DFT results

Q: What does PBEsol give for Bi substituting for Se (next to 1 Sn and 2 Ti) in a sheet of TiSnSe4 (4.17% Bi)?
A: The separation of the outermost nuclei along the surface normal is 3.682 Å, the mean distance between the dopant and its 3 nearest neighbours is 2.888 Å and the areal strain based on area per atom is 2.018 %.